Relaxed structures from a DFT study of Er on Ge's site in Ge4SeS3 (P-1)

They can include metastable forms and reference structures, such as a clean host or a free molecule. Learned potentials proposed many of the starting structures, and made any amorphous part.

A periodic cell (ErGe31S24Se8, charge +1), relaxed in r2SCAN+rVV10 with forces of up to 0.12 eV/Å left:
64
Lattice="2.3529 -11.3034 -0.0003 -11.5463 -0.0593 -0.0006 -3.515 2.8268 -10.6645" pbc="T T T"
Ge -1.157 -7.341 -9.498
Ge -6.894 -7.376 -9.416
Ge -10.388 -4.577 -9.439
Ge -8.019 -1.769 -9.431
Ge -11.488 1.044 -9.368
Ge -5.71 1.035 -9.377
Ge -2.196 -1.79 -9.332
Ge -4.502 -4.661 -9.225
S -9.276 -7.826 -9.108
S -3.508 -7.849 -9.112
S -10.404 -2.154 -9.114
S -4.573 -2.233 -9.064
S -8.091 0.646 -9.08
S -12.734 -5.004 -9.037
S -6.949 -4.977 -8.975
S -13.866 0.597 -9.049
Se -0.644 -7.701 -6.967
S -9.952 -4.983 -7.025
S -5.171 0.616 -7.018
S -10.947 0.671 -7.012
Se -6.408 -7.785 -6.93
S -3.975 -5.087 -6.895
Se -7.523 -2.115 -6.929
Se -1.683 -2.104 -6.851
Ge -9.671 -7.402 -6.765
Ge -3.899 -7.481 -6.718
Ge -4.999 -1.787 -6.717
Ge -10.748 -1.71 -6.728
Ge -8.58 1.015 -6.712
Ge -2.825 0.989 -6.691
Ge -7.496 -4.61 -6.623
Er -1.324 -4.859 -6.32
Ge -5.287 -3.92 -4.074
Ge -3.036 -1.11 -4.056
Ge -9.891 -9.544 -3.975
Ge -4.182 -9.518 -3.984
Ge -7.688 -6.793 -3.957
Ge -8.866 -1.078 -3.991
Ge -1.904 -6.782 -3.89
Ge -11.054 -3.896 -3.907
S -2.873 -3.559 -3.797
Se -6.354 -0.733 -3.759
S -7.529 -9.184 -3.658
S -1.786 -9.124 -3.698
Se -10.934 -6.428 -3.729
Se -5.173 -6.422 -3.745
S -8.742 -3.507 -3.705
Se -12.095 -0.77 -3.75
S -5.767 -3.533 -1.688
S -3.461 -0.696 -1.67
S -4.623 -9.169 -1.595
S 1.158 -9.152 -1.596
S -8.072 -6.35 -1.569
S -2.305 -6.327 -1.605
S -0.015 -3.493 -1.626
S -9.252 -0.693 -1.599
Ge -2.418 -3.894 -1.395
Ge -7.004 -9.583 -1.293
Ge -1.232 -9.587 -1.311
Ge -8.145 -3.922 -1.314
Ge -11.62 -1.109 -1.253
Ge -5.829 -1.121 -1.284
Ge -10.438 -6.802 -1.194
Ge -4.703 -6.756 -1.247

A periodic cell (ErGe31S24Se8, charge +1), relaxed in r2SCAN+rVV10 with forces of up to 0.16 eV/Å left:
64
Lattice="2.3529 -11.3034 -0.0003 -11.5463 -0.0593 -0.0006 -3.515 2.8268 -10.6645" pbc="T T T"
Er -12.311 -7.68 -9.722
Ge -6.936 -7.365 -9.476
Ge -2.349 -1.67 -9.487
Ge -10.218 -4.575 -9.35
Ge -4.521 -4.603 -9.391
Ge -8.035 -1.765 -9.412
Ge -5.735 0.969 -9.344
Ge -11.54 1.061 -9.319
S -3.412 -7.946 -9.163
S -12.573 -5.027 -9.163
S -6.917 -4.984 -9.074
S -10.397 -2.173 -9.091
S -4.666 -2.186 -9.085
S -8.132 0.631 -9.072
S -9.405 -7.823 -9.043
S -13.962 0.794 -9.046
S -3.936 -5.054 -7.07
Se -6.38 -7.775 -7.003
S -9.754 -5 -6.967
Se -1.797 -2.068 -7.016
S -10.996 0.649 -6.989
S -5.219 0.629 -6.963
Se -0.655 -7.7 -6.883
Se -7.53 -2.145 -6.916
Ge -3.808 -7.463 -6.821
Ge -1.573 -4.624 -6.81
Ge -7.373 -4.666 -6.683
Ge -10.84 -1.758 -6.74
Ge -5.016 -1.773 -6.687
Ge -8.613 1.021 -6.721
Ge -9.697 -7.387 -6.62
Ge -2.875 1.084 -6.622
Ge -8.803 -1.187 -4.069
Ge -4.094 -9.531 -3.955
Ge -11.061 -3.952 -3.969
Ge -5.309 -3.884 -3.996
Ge -3.122 -1.112 -3.978
Ge -9.927 -9.521 -3.865
Ge -1.895 -6.759 -3.892
Ge -7.679 -6.732 -3.943
Se -5.164 -6.403 -3.76
Se -12.134 -0.76 -3.755
S -7.535 -9.164 -3.654
S -8.691 -3.573 -3.67
S -2.94 -3.505 -3.69
Se -6.318 -0.755 -3.741
S -1.744 -9.155 -3.552
Se -10.93 -6.45 -3.61
S -9.239 -0.728 -1.662
S -4.66 -9.179 -1.571
S -8.012 -6.357 -1.558
S -5.774 -3.542 -1.61
S -0.039 -3.454 -1.576
S -3.463 -0.724 -1.593
S -2.319 -6.301 -1.548
Ge -6.976 -9.618 -1.405
S 1.238 -9.21 -1.446
Ge -11.614 -1.166 -1.366
Ge -8.153 -3.93 -1.301
Ge -2.468 -3.877 -1.309
Ge -1.194 -9.646 -1.177
Ge -4.703 -6.713 -1.246
Ge -5.85 -1.141 -1.244
Ge -10.345 -6.812 -1.098

A periodic cell (ErGe31S24Se8, charge +1), relaxed in r2SCAN+rVV10 with forces of up to 0.13 eV/Å left:
64
Lattice="2.3529 -11.3034 -0.0003 -11.5463 -0.0593 -0.0006 -3.515 2.8268 -10.6645" pbc="T T T"
Ge -1.129 -7.304 -9.57
Ge -5.786 1.063 -9.493
Ge -10.3 -4.602 -9.363
Ge -13.755 -1.829 -9.422
Ge -8.059 -1.779 -9.437
Ge -11.456 0.986 -9.372
Ge -6.884 -7.395 -9.321
Ge -4.564 -4.585 -9.274
S -3.529 -7.776 -9.231
S -9.189 -7.852 -9.111
S -12.705 -4.984 -9.08
S -10.425 -2.195 -9.078
S -4.616 -2.231 -9.109
S -13.852 0.597 -9.105
S -8.141 0.646 -9.096
S -6.946 -4.984 -8.992
S -5.194 0.676 -7.117
Se -0.605 -7.761 -7.046
S -9.824 -5.013 -6.996
S -3.994 -5.017 -7.019
S -10.953 0.623 -7
Se -6.352 -7.804 -6.931
Se -7.551 -2.11 -6.936
Se -1.765 -2.107 -6.909
Ge -3.826 -7.431 -6.812
Ge -2.818 1.026 -6.76
Ge -9.666 -7.419 -6.715
Ge -1.593 -4.624 -6.702
Ge -10.805 -1.773 -6.695
Ge -5.047 -1.704 -6.717
Ge -8.578 0.949 -6.713
Ge -7.471 -4.618 -6.601
Ge -4.051 -9.567 -4.063
Ge -1.838 -6.834 -4.046
Ge -11.101 -3.878 -3.988
Ge -5.256 -3.899 -3.964
Ge -8.885 -1.113 -3.975
Ge -9.931 -9.506 -3.855
Ge -7.658 -6.806 -3.931
Ge -3.118 -1.12 -3.856
Se -10.905 -6.403 -3.786
Se -5.134 -6.425 -3.768
Se -6.365 -0.775 -3.774
S -1.693 -9.216 -3.706
S -8.725 -3.515 -3.688
Se -12.165 -0.731 -3.69
S -7.515 -9.193 -3.582
S -2.891 -3.549 -3.595
S -4.441 -9.211 -1.646
S -2.209 -6.503 -1.615
S -8.038 -6.333 -1.583
S -5.801 -3.566 -1.613
S 0.012 -3.495 -1.591
S -9.247 -0.724 -1.582
S 1.123 -9.038 -1.508
S -3.574 -0.706 -1.504
Ge -4.613 -6.796 -1.304
Ge -10.418 -6.706 -1.268
Ge -2.327 -3.97 -1.256
Ge -8.18 -3.927 -1.329
Ge -5.919 -1.175 -1.261
Ge -6.921 -9.643 -1.249
Ge -11.627 -1.139 -1.227
Er -1.534 -9.353 -1.008

A periodic cell (ErGe71S54Se18, charge +1), relaxed in r2SCAN+rVV10:
144
Lattice="6.8548 8.5378 -10.6638 6.9353 8.5062 10.6651 10.3842 -8.4173 -10.6642" pbc="T T T"
Ge 14.554 1.174 -17.396
Ge 14.343 -0.959 -14.709
Ge 16.553 1.776 -14.703
Ge 13.124 4.706 -14.625
Ge 18.86 4.78 -14.644
Se 13.268 2.176 -14.414
S 16.688 -0.598 -14.343
S 15.501 5.034 -14.289
S 21.229 5.15 -14.342
S 13.941 -0.635 -12.281
S 16.153 2.095 -12.272
S 12.61 5.028 -12.263
S 18.395 5.087 -12.259
S 11.491 -3.455 -12.249
S 10.336 2.22 -12.248
Ge 10.221 4.64 -11.984
Ge 11.452 -1.066 -11.924
Ge 13.757 1.776 -11.948
Ge 16.054 4.626 -11.933
Ge 12.536 7.443 -11.932
Ge 18.306 7.512 -11.908
Ge 10.484 -7.339 -9.433
Ge 12.832 -4.564 -9.378
Ge 9.305 -1.664 -9.442
Ge 8.148 3.971 -9.413
Ge 13.892 4 -9.412
Ge 19.728 4.021 -9.438
Ge 10.461 6.776 -9.36
Ge 16.213 6.822 -9.382
Ge 22.016 6.851 -9.37
Ge 15.047 -1.628 -9.3
Ge 11.634 1.147 -9.348
Ge 17.37 1.197 -9.272
S 10.439 -4.917 -9.088
S 12.746 -2.098 -9.103
S 9.249 0.743 -9.068
S 17.317 3.549 -9.105
S 11.524 3.563 -9.071
S 8.076 6.383 -9.077
S 13.833 6.417 -9.072
S 19.625 6.436 -9.09
S 10.336 9.198 -9.082
S 16.124 9.234 -9.106
S 21.898 9.272 -9.092
S 14.99 0.789 -8.995
S 7.567 -4.962 -7.025
Se 9.804 -2.086 -6.962
S 6.37 0.695 -7.021
S 12.125 0.727 -6.976
S 5.215 6.346 -7.005
S 10.983 6.375 -6.996
S 16.765 6.387 -7.033
Se 8.611 3.573 -6.921
Se 14.372 3.635 -6.915
Se 7.438 9.221 -6.94
Se 13.204 9.275 -6.95
Se 18.984 9.283 -6.947
Ge 9.939 -4.616 -6.723
Ge 6.491 -1.71 -6.75
Ge 12.295 -1.678 -6.699
Ge 8.741 1.048 -6.695
Ge 5.36 3.945 -6.711
Ge 11.114 3.976 -6.7
Ge 16.887 3.998 -6.704
Ge 7.593 6.692 -6.703
Ge 13.35 6.745 -6.698
Ge 19.138 6.756 -6.725
Ge 9.943 9.603 -6.708
Ge 15.707 9.694 -6.745
Ge 14.471 1.123 -6.6
Ge 8.481 -1.094 -3.951
Ge 5.059 1.826 -3.979
Ge 10.802 1.895 -3.961
Ge 16.58 1.921 -3.958
Ge 13.036 4.668 -3.95
Ge 18.82 4.671 -3.968
Ge 11.906 10.298 -3.957
Ge 14.264 13.211 -3.981
Ge 14.223 -0.985 -3.942
Ge 7.238 4.637 -3.873
Ge 9.616 7.578 -3.876
Ge 15.48 7.564 -3.95
Ge 17.692 10.292 -3.943
Se 5.206 -0.704 -3.761
Se 16.731 -0.604 -3.758
Se 4.012 4.934 -3.761
Se 8.657 10.675 -3.761
Se 14.417 10.69 -3.752
Se 10.972 -0.639 -3.736
S 13.178 2.258 -3.665
S 18.951 2.267 -3.681
Se 9.746 5.048 -3.689
Se 15.557 5.039 -3.733
S 16.635 13.558 -3.682
S 7.418 2.211 -3.646
S 12.017 7.901 -3.642
S 17.865 7.893 -3.615
S 2.281 -0.676 -1.612
S 8.058 -0.659 -1.593
S 13.824 -0.585 -1.583
S 4.54 2.118 -1.611
S 10.328 2.2 -1.589
S 16.095 2.232 -1.593
S 12.648 5.061 -1.581
S 14.959 7.885 -1.594
S 11.516 10.742 -1.595
S 13.772 13.538 -1.615
S 6.775 5.02 -1.518
S 9.134 7.953 -1.518
Ge 2.159 1.735 -1.328
Ge 7.942 1.771 -1.301
Ge 13.708 1.837 -1.306
Ge 4.442 4.519 -1.26
Ge 12.563 7.489 -1.297
Ge 9.145 10.343 -1.26
Ge 14.894 10.304 -1.261
Ge 11.391 13.154 -1.323
Ge 13.7 15.948 -1.271
Ge 10.273 4.617 -1.23
Ge 16.037 4.644 -1.246
Er 6.5 7.659 -0.995
Ge 10.441 6.873 1.116
Ge 5.845 1.099 1.223
Ge 11.651 1.137 1.227
Ge 8.128 3.947 1.184
Ge 13.982 3.958 1.278
Ge 12.811 9.643 1.282
S 8.018 6.424 1.428
S 5.768 3.527 1.571
S 11.594 3.554 1.561
S 13.878 6.388 1.553
S 10.41 9.262 1.57
S 12.703 12.056 1.582
S 8.694 3.557 3.562
Se 10.916 6.417 3.628
S 7.553 9.17 3.642
S 2.954 3.472 3.654
Se 5.194 6.369 3.742
Se 9.783 12.059 3.721
Ge 7.713 6.753 3.841
Ge 5.324 3.81 3.948
Ge 11.06 3.9 3.912
Ge 9.955 9.54 3.944
Ge 9.636 7.419 6.689

A periodic cell (ErGe31S24Se8, charge +1), relaxed in HSE06:
64
Lattice="2.3529 -11.3034 -0.0003 -11.5463 -0.0593 -0.0006 -3.515 2.8268 -10.6645" pbc="T T T"
Ge -1.132 -7.3 -9.546
Ge -5.794 1.061 -9.477
Ge -10.311 -4.595 -9.362
Ge -13.762 -1.821 -9.422
Ge -8.078 -1.774 -9.428
Ge -11.46 0.985 -9.378
Ge -6.899 -7.374 -9.307
Ge -4.594 -4.579 -9.264
S -3.529 -7.777 -9.228
S -9.188 -7.852 -9.108
S -12.711 -4.979 -9.079
S -10.438 -2.192 -9.07
S -4.621 -2.238 -9.105
S -13.855 0.6 -9.101
S -8.149 0.648 -9.091
S -6.969 -4.967 -8.985
S -5.196 0.672 -7.121
Se -0.613 -7.759 -7.035
S -9.829 -5.007 -7.003
S -3.996 -5.012 -7.033
S -10.959 0.625 -7.015
Se -6.364 -7.801 -6.931
Se -7.566 -2.104 -6.932
Se -1.78 -2.103 -6.915
Ge -3.844 -7.418 -6.818
Ge -2.825 1.023 -6.763
Ge -9.669 -7.407 -6.717
Ge -1.601 -4.622 -6.713
Ge -10.819 -1.767 -6.696
Ge -5.057 -1.707 -6.717
Ge -8.59 0.951 -6.721
Ge -7.484 -4.614 -6.602
Ge -4.04 -9.562 -4.056
Ge -1.833 -6.837 -4.042
Ge -11.092 -3.884 -3.979
Ge -5.247 -3.897 -3.955
Ge -8.87 -1.123 -3.97
Ge -7.647 -6.815 -3.932
Ge -9.914 -9.51 -3.843
Se -10.897 -6.408 -3.782
Se -5.125 -6.425 -3.778
Ge -3.108 -1.127 -3.847
Se -6.354 -0.773 -3.769
S -1.69 -9.213 -3.71
S -8.723 -3.52 -3.678
Se -12.154 -0.737 -3.69
S -7.503 -9.197 -3.584
S -2.886 -3.553 -3.597
S -4.442 -9.214 -1.652
S -2.208 -6.499 -1.621
S -8.031 -6.329 -1.594
S -5.799 -3.57 -1.615
S 0.013 -3.498 -1.595
S -9.24 -0.723 -1.588
S 1.155 -9.045 -1.504
S -3.557 -0.724 -1.499
Ge -6.92 -9.643 -1.259
Ge -4.602 -6.805 -1.317
Ge -10.4 -6.719 -1.275
Ge -2.327 -3.969 -1.266
Ge -8.172 -3.931 -1.334
Ge -5.895 -1.18 -1.268
Ge -11.614 -1.143 -1.234
Er -1.513 -9.364 -1.015

A periodic cell (ErGe31S24Se8, net moment 1 μB), relaxed in HSE06:
64
Lattice="2.3529 -11.3034 -0.0003 -11.5463 -0.0593 -0.0006 -3.515 2.8268 -10.6645" pbc="T T T"
Ge -1.107 -7.285 -9.554
Ge -5.785 1.067 -9.47
Ge -10.294 -4.607 -9.368
Ge -8.064 -1.792 -9.417
Ge -2.218 -1.779 -9.416
Ge -11.457 0.997 -9.372
Ge -6.879 -7.345 -9.315
Ge -4.575 -4.589 -9.282
S -3.516 -7.768 -9.232
S -9.183 -7.838 -9.112
S -12.719 -4.969 -9.081
S -10.433 -2.195 -9.073
S -4.628 -2.235 -9.113
S -13.855 0.603 -9.106
S -8.146 0.65 -9.098
S -6.972 -4.953 -8.983
S -5.198 0.651 -7.11
Se -0.619 -7.754 -7.048
S -9.843 -5.004 -6.999
S -4.015 -5.018 -7.041
S -10.959 0.617 -7.008
Se -6.362 -7.793 -6.941
Se -7.576 -2.113 -6.911
Se -1.786 -2.118 -6.903
Ge -3.829 -7.417 -6.815
Ge -2.831 1.024 -6.771
Ge -9.664 -7.4 -6.715
Ge -1.596 -4.645 -6.702
Ge -10.819 -1.788 -6.696
Ge -5.058 -1.739 -6.716
Ge -8.592 0.953 -6.733
Ge -7.476 -4.634 -6.584
Ge -4.036 -9.556 -4.047
Ge -1.836 -6.828 -4.05
Ge -11.101 -3.873 -4.001
Ge -5.265 -3.884 -3.973
Ge -8.88 -1.121 -3.973
Ge -7.649 -6.795 -3.936
Ge -3.119 -1.138 -3.855
Ge -9.908 -9.502 -3.842
Se -10.9 -6.399 -3.798
Se -5.128 -6.413 -3.782
Se -6.361 -0.769 -3.761
S -1.682 -9.208 -3.72
S -8.721 -3.517 -3.677
Se -12.162 -0.736 -3.682
S -7.504 -9.183 -3.596
S -2.888 -3.554 -3.603
S -4.429 -9.209 -1.643
S -2.198 -6.515 -1.617
S -8.03 -6.332 -1.585
S -5.807 -3.576 -1.618
S 0.003 -3.502 -1.594
S -9.244 -0.723 -1.583
S 1.161 -9.039 -1.505
S -3.566 -0.734 -1.498
Ge -6.914 -9.638 -1.257
Ge -4.604 -6.788 -1.306
Ge -10.406 -6.707 -1.274
Ge -2.339 -3.981 -1.262
Ge -8.18 -3.931 -1.324
Ge -5.902 -1.19 -1.26
Ge -11.623 -1.154 -1.226
Er -1.501 -9.37 -1.002

A periodic cell (ErGe31S24Se8, charge +1), relaxed in DD-RSH-CAM:
64
Lattice="2.3529 -11.3034 -0.0003 -11.5463 -0.0593 -0.0006 -3.515 2.8268 -10.6645" pbc="T T T"
Ge -1.136 -7.299 -9.56
Ge -5.794 1.06 -9.486
Ge -10.309 -4.597 -9.366
Ge -13.763 -1.822 -9.432
Ge -8.08 -1.775 -9.438
Ge -11.46 0.984 -9.384
Ge -6.903 -7.379 -9.307
Ge -4.59 -4.578 -9.261
S -3.531 -7.778 -9.23
S -9.195 -7.852 -9.108
S -12.711 -4.976 -9.082
S -10.441 -2.192 -9.073
S -4.624 -2.236 -9.106
S -13.856 0.601 -9.106
S -8.15 0.649 -9.096
S -6.97 -4.967 -8.986
S -5.196 0.675 -7.121
Se -0.618 -7.758 -7.038
S -9.83 -5.008 -7
S -3.994 -5.011 -7.026
S -10.958 0.625 -7.015
Se -6.368 -7.8 -6.924
Se -7.567 -2.102 -6.932
Se -1.782 -2.1 -6.915
Ge -3.842 -7.419 -6.812
Ge -2.823 1.021 -6.761
Ge -9.67 -7.408 -6.709
Ge -1.596 -4.623 -6.709
Ge -10.817 -1.768 -6.691
Ge -5.055 -1.704 -6.71
Ge -8.588 0.948 -6.716
Ge -7.484 -4.615 -6.595
Ge -4.042 -9.561 -4.063
Ge -1.835 -6.835 -4.05
Ge -11.095 -3.882 -3.983
Ge -5.248 -3.895 -3.959
Ge -8.873 -1.121 -3.975
Ge -7.65 -6.814 -3.937
Ge -3.107 -1.128 -3.853
Ge -9.914 -9.51 -3.848
Se -10.894 -6.41 -3.782
Se -5.125 -6.425 -3.779
Se -6.352 -0.775 -3.769
S -1.689 -9.214 -3.72
S -8.724 -3.519 -3.679
Se -12.149 -0.74 -3.691
S -7.503 -9.197 -3.585
S -2.885 -3.554 -3.598
S -4.443 -9.212 -1.653
S -2.207 -6.498 -1.621
S -8.029 -6.328 -1.592
S -5.799 -3.571 -1.611
S 0.016 -3.5 -1.59
S -9.237 -0.723 -1.585
S 1.161 -9.049 -1.503
S -3.55 -0.73 -1.5
Ge -6.922 -9.642 -1.251
Ge -4.602 -6.802 -1.309
Ge -10.399 -6.722 -1.267
Ge -2.328 -3.966 -1.259
Ge -8.174 -3.929 -1.328
Ge -5.891 -1.18 -1.26
Ge -11.612 -1.144 -1.224
Er -1.516 -9.363 -1.015

A periodic cell (ErGe31S24Se8, net moment 1 μB), relaxed in DD-RSH-CAM:
64
Lattice="2.3529 -11.3034 -0.0003 -11.5463 -0.0593 -0.0006 -3.515 2.8268 -10.6645" pbc="T T T"
Ge -1.111 -7.283 -9.568
Ge -5.785 1.064 -9.478
Ge -10.292 -4.606 -9.372
Ge -8.065 -1.793 -9.426
Ge -2.217 -1.78 -9.425
Ge -11.457 0.994 -9.378
Ge -6.883 -7.351 -9.315
Ge -4.572 -4.587 -9.278
S -3.519 -7.769 -9.235
S -9.188 -7.839 -9.113
S -12.718 -4.967 -9.084
S -10.436 -2.194 -9.077
S -4.63 -2.232 -9.114
S -13.857 0.603 -9.112
S -8.148 0.65 -9.102
S -6.972 -4.953 -8.984
S -5.199 0.653 -7.109
Se -0.624 -7.754 -7.05
S -9.843 -5.004 -6.997
S -4.012 -5.016 -7.033
S -10.96 0.616 -7.006
Se -6.368 -7.794 -6.933
Se -7.578 -2.11 -6.909
Se -1.788 -2.115 -6.901
Ge -3.829 -7.418 -6.811
Ge -2.829 1.02 -6.768
Ge -9.666 -7.402 -6.709
Ge -1.592 -4.645 -6.696
Ge -10.817 -1.79 -6.691
Ge -5.056 -1.738 -6.708
Ge -8.59 0.948 -6.728
Ge -7.475 -4.634 -6.577
Ge -4.038 -9.554 -4.056
Ge -1.837 -6.827 -4.058
Ge -11.104 -3.87 -4.004
Ge -5.266 -3.879 -3.977
Ge -8.883 -1.118 -3.977
Ge -7.651 -6.794 -3.94
Ge -3.118 -1.138 -3.86
Ge -9.908 -9.503 -3.847
Se -10.897 -6.401 -3.8
Se -5.127 -6.412 -3.785
Se -6.358 -0.77 -3.76
S -1.682 -9.21 -3.729
S -8.722 -3.515 -3.679
Se -12.156 -0.739 -3.683
S -7.503 -9.184 -3.598
S -2.887 -3.555 -3.606
S -4.43 -9.207 -1.645
S -2.197 -6.514 -1.618
S -8.027 -6.332 -1.582
S -5.806 -3.578 -1.613
S 0.006 -3.505 -1.589
S -9.241 -0.724 -1.579
S 1.166 -9.043 -1.504
S -3.56 -0.739 -1.497
Ge -6.915 -9.638 -1.251
Ge -4.605 -6.785 -1.301
Ge -10.404 -6.709 -1.269
Ge -2.34 -3.977 -1.256
Ge -8.183 -3.928 -1.319
Ge -5.898 -1.191 -1.251
Ge -11.622 -1.155 -1.216
Er -1.505 -9.369 -1.002
